DFT results

the Wannier-Mott model (on r²SCAN's masses and permittivity) run on arsenopyrite (FeAsS) (remark: by the Wannier-Mott model) finished: calculated exciton binding energy Eb accounted for in the optical band gap = 0.05 eV
the Wannier-Mott model (on r²SCAN's masses and permittivity) run on pyrite-type SnO2 in Pa-3 (remark: by the Wannier-Mott model) finished: calculated exciton binding energy Eb accounted for in the optical band gap = 0.10 eV
the Wannier-Mott model (on r²SCAN's masses and permittivity) run on Hg2ZnTe3 in Cc (remark: by the Wannier-Mott model) finished: calculated exciton binding energy Eb accounted for in the optical band gap = 0.00 eV
the Wannier-Mott model (on r²SCAN's masses and permittivity) run on ScGaN2 in Pmc21 (remark: by the Wannier-Mott model) finished: calculated exciton binding energy Eb accounted for in the optical band gap = 0.11 eV